The (100) facet of Sc$_{5}$CO$_{5}$ (C2/m) (4.7 Å film) was studied in r²SCAN, where its N(E) within ~0.2 eV of E$_{F}$ equals 0.219 states/eV per atom.
The (0001) facet of Ru$_{3}$Co (P6$_{3}$/mmc) (8.3 Å film) was studied in PBEsol, where its N(E) within ~0.2 eV of E$_{F}$ equals 1.148 states/eV per atom.
The (100) surface of ScZrSi (P4/nmm) (8.0 Å film) was studied in r²SCAN, where its N(E) within ~0.2 eV of E$_{F}$ equals 0.947 states/eV per atom.
Within PBEsol, the (100) surface of YAg8 (I4/mmm) (8.8 Å film) (remark: doubtful) is found to have a N(E) within ~0.2 eV of E$_{F}$ of 0.478 states/eV per atom.
Within LDA, the (110) facet of Pd$_{2}$AgGa (P4/mmm) (6.2 Å film) (remark: doubtful) is found to have a N(E) within ~0.2 eV of E$_{F}$ of 0.272 states/eV per atom.
Within HSE06, the (100) surface of W8Ru (I4/mmm) (9.4 Å film) is found to have a N(E) within ~0.2 eV of E$_{F}$ of 0.647 states/eV per atom.
Within r²SCAN+SOC, tetragonal triuranium silicide is found to have a N(E) within ~0.2 eV of E$_{F}$ of 1.956 states/eV per atom.
Within LDA, the (010) surface of Sc3Hf2NbN6 (C2/m) (14.1 Å film) is found to have a N(E) within ~0.2 eV of E$_{F}$ of 0.411 states/eV per atom.
The (110) facet of Hf$_{2}$Au$_{3}$ (P4/nmm) (9.9 Å film) was studied in LDA, where its N(E) within ~0.2 eV of E$_{F}$ equals 0.523 states/eV per atom.
Within PBEsol, the (111) facet of BaBi$_{3}$ (Pm$\bar{3}$m) (8.8 Å film) (remark: doubtful) is found to have a N(E) within ~0.2 eV of E$_{F}$ of 0.577 states/eV per atom.
The (100) surface of Zr2Co2Al (P4/mbm) (6.9 Å film) was studied in HSE06, where its N(E) within ~0.2 eV of E$_{F}$ equals 0.509 states/eV per atom.
Within HSE06, the (101) surface of Ti4MoN4 (I4/m) (10.7 Å film) is found to have a N(E) within ~0.2 eV of E$_{F}$ of 0.344 states/eV per atom.
Within PBEsol, the (100) facet of Ru$_{2}$CuAl$_{3}$ (P4/nmm) (4.2 Å film) is found to have a N(E) within ~0.2 eV of E$_{F}$ of 0.762 states/eV per atom.
The (100) facet of LaRh$_{2}$P$_{2}$ (I4/mmm) (8.3 Å film) was studied in HISS, where its N(E) within ~0.2 eV of E$_{F}$ equals 0.393 states/eV per atom.
The (001) facet of Mg$_{3}$IrCu (Cmcm) (8.9 Å film) was studied in r²SCAN, where its N(E) within ~0.2 eV of E$_{F}$ equals 0.429 states/eV per atom.
Sc4Ni2ZnGa (R-3m) was studied in HSEsol, where its N(E) within ~0.2 eV of E$_{F}$ equals 0.511 states/eV per atom.
The (001) facet of uranium monoantimonide (Fm$\bar{3}$m) (18.3 Å film) was studied in r²SCAN (remark: doubtful: the cell isn't fully relaxed), where its N(E) within ~0.2 eV of E$_{F}$ equals 1.161 states/eV per atom, its electron spin polarization in an energy window around E$_{F}$ equals 86.71 % and its largest local spin magnetic moment μ$_{spin}$ equals 2.696 μB.
The (100) facet of CaMnFeGe$_{2}$ (I$\bar{4}$m2) (7.7 Å film) was studied in HSE12s, where its N(E) within ~0.2 eV of E$_{F}$ equals 0.390 states/eV per atom, its electron spin polarization in an energy window around E$_{F}$ equals 9.76 % and its largest local spin magnetic moment μ$_{spin}$ equals 4.059 μB.
The (11$\bar{2}$0) facet of CrMoCN (P3m1) (4.2 Å film) was studied in PBEsol, where its N(E) within ~0.2 eV of E$_{F}$ equals 0.820 states/eV per atom.
The (11-20) surface of La2PtAl (R3m) (11.3 Å film) was studied in r²SCAN+rVV10, where its N(E) within ~0.2 eV of E$_{F}$ equals 0.903 states/eV per atom.
Within r²SCAN, the (10-10) surface of Ca3MnGa3Ge2 (P-62m) (18.1 Å film) is found to have a N(E) within ~0.2 eV of E$_{F}$ of 0.352 states/eV per atom, an electron spin polarization in an energy window around E$_{F}$ of -24.12 % and a largest local spin magnetic moment μ$_{spin}$ of 4.029 μB.
Within r²SCAN, SrAgCu (P$\bar{6}$m2) is found to have a N(E) within ~0.2 eV of E$_{F}$ of 0.357 states/eV per atom and an average electron speed at the Fermi level of 7.739 10⁵ m/s.
Within PBEsol, FeSi2 (P4/mmm) is found to have a N(E) within ~0.2 eV of E$_{F}$ of 0.398 states/eV per atom and an average electron speed at the Fermi level of 2.360 10⁵ m/s.
A (100) film of Mg2LaZn2 (about 9 Å thick (on the ordered crystal's own axes), with Sc for the outermost La) was studied in r²SCAN, where its N(E) within ~0.2 eV of E$_{F}$ equals 0.668 states/eV per atom.